Within DFT-r2SCAN, ZrVB₂ (P4/mmm, tetragonal) (in the unit cell of ZrVC₂) is found to have a phonon resistivity ρph perpendicular to c at T = 300 K of 7.118 micro-ohm cm, a phonon resistivity ρph parallel to c at T = 300 K of 6.765 micro-ohm cm, an electron-phonon interaction constant lambda of 0.316 and an electron mean free path (EMFP) at 300 K of 13.57 nm.

Within DFT-PBEsol, ε-ZrH₂ (I4/mmm, tetragonal) is found to have a phonon resistivity ρph perpendicular to c at T = 300 K of 13.05 micro-ohm cm, a phonon resistivity ρph parallel to c at T = 300 K of 12.41 micro-ohm cm, an electron-phonon interaction constant lambda of 0.186 and an electron mean free path (EMFP) at 300 K of 16.30 nm.